Calculated properties

When Ir2ZrSi in Cmcm, orthorhombic is calculated with RPBE, the adsorption energy of H by RPBE is -0.76 eV, the adsorption energy of OH by RPBE is -0.868 eV and the adsorption energy of H less that of OH by RPBE is 0.11 eV.